Simulation summary

Q: What does PBE give for CoBeB (Cmcm)?
A: The magnetic moment is 0.08 μB per atom.

Task: estimate the r²SCAN+rVV10 result for bowieite (Rh2S3).
Answer: magnetic moment 0.00 μB per atom

Task: estimate the r²SCAN+U result for Fr3NiCl5 (#12).
Answer: magnetic moment 0.00 μB per atom

Q: What does PBE give for β-SrSi2 (I41/amd)?
A: The magnetic moment is 0.00 μB per atom.

Task: estimate the HSE06 result for LuTaO4 (#13).
Answer: magnetic moment 0.00 μB per atom

Q: What does PBE give for AgMnTeO6 (#5)?
A: The magnetic moment is 0.23 μB per atom.

Task: estimate the r2SCAN result for Eu2TiTaO6 (#123).
Answer: magnetic moment 1.36 μB per atom

Q: What does r2SCAN give for RbCuF6 (#166)?
A: The magnetic moment is 0.00 μB per atom.